Calculated properties

NbRu5Si4 (space group #123) by r2SCAN+SOC (remark: doubtful: it includes the strain energy of another functional's geometry) -> formation energy -0.6 eV/atom
BiI (bismuth monoiodide) (space group #221) by r2SCAN+D3(BJ) -> formation energy 0.1 eV/atom; vs experiment: BiI (C2/m): formation enthalpy -13.33 kcal/mol (298 K)
Mo4GeC2P (space group P-6m2) by DFT-r2SCAN -> formation energy -0.2 eV/atom
ordered MoTiS1.5Te2.5 (space group #156) by r2SCAN+rVV10 -> formation energy -0.7 eV/atom
ordered Mg0.5Cd0.25Zn0.25Se (space group #8) by DFT-PBEsol -> formation energy -0.9 eV/atom
Mg2ScZn (space group #139) by DFT-PBEsol -> formation energy -0.2 eV/atom
Mo8Ni (space group #139) by DFT-PBEsol -> formation energy 0.1 eV/atom
Sc4BiSe3 (space group P2/c) by DFT (LDA) (remark: doubtful: it includes the strain energy of another functional's geometry) -> formation energy -1.5 eV/atom
CaYSe2 (space group #194) by SevenNet-l3i5 (machine-learned potential) -> formation energy -1.8 eV/atom
ordered Hf1.5Zr0.5O (space group #12) by rMS-RPBEl (remark: doubtful: it includes the strain energy of another functional's geometry) -> formation energy -1.7 eV/atom
Hf3Zr3PtSb2 (space group #189) by DFT-PBEsol -> formation energy -0.8 eV/atom
LaAgO3 (space group #40) by optB88-vdW -> formation energy -2.1 eV/atom
4Hc-TaSe2 (space group P63mc) by HSE06+D3(BJ) (remark: doubtful: it includes the strain energy of another functional's geometry) -> formation energy -0.9 eV/atom
AgZnSbO4 (space group #82) by DFT-HSE06 -> formation energy -1.0 eV/atom
Hf3Mn4Al (space group #166) by DFT-r2SCAN -> formation energy -0.1 eV/atom
Cd2SnPbP3Bi (space group #1) by DFT-PBEsol -> formation energy 0.1 eV/atom